## Ru6NiAl7 [R-3, rhombohedral], Si dopant on an Al site (SiAl) (next to 1 Ni and 7 Ru), sublattice concentration 1/14
HSE results
DOS near EF (about ±0.4 eV): 0.323 states/eV per atom

## Pt5Cu4 [P1, triclinic], neutral Pt vacancy (VPt) (site 5 of 5), calculated in a cell of 36 atoms
HSE results
DOS near EF (about ±0.4 eV): 0.537 states/eV per atom

## TaSn3S6Se2, neutral S vacancy (VS) (site 6 of 6) in a sheet, calculated in a cell of 36 atoms
WC results
DOS near EF (about ±0.4 eV): 0.245 states/eV per atom

## LaZnSi [P63/mmc], neutral La vacancy (site 2 of 2), 36-atom cell
GGA-PBEsol results
DOS near EF (about ±0.4 eV): 0.584 states/eV per atom

## LaPtSn2 [P21/m]
HSE results
DOS near EF (about ±0.4 eV): 0.300 states/eV per atom

## Ni5Al3 [Cmmm, orthorhombic], Pt dopant on a Ni site (PtNi) (next to 6 Al and 7 Ni), sublattice concentration 1/20
OFR2 results
DOS near EF (about ±0.4 eV): 0.451 states/eV per atom

## YRh6Si4 [P-6m2, hexagonal], neutral Rh vacancy (VRh) (4-fold site), calculated in a cell of 33 atoms
HSE results
DOS near EF (about ±0.4 eV): 0.264 states/eV per atom

## Fe6AlGe [P-6m2, hexagonal]
r²SCAN results
DOS near EF (about ±0.4 eV): 0.578 states/eV per atom
near-EF spin polarization: -37.29 %
maximum spin magnetic moment on a single atom: 2.662 Bohr magnetons